Simulation summary

PBE0@PBE gives monoclinic InHgAsS3 [No. 9] (on the lattice of AgHgAsS3) (remark: doubtful: the step to a band edge, which was taken from another method's bands, may not hold here) a computed direct band gap of 1.130 eV.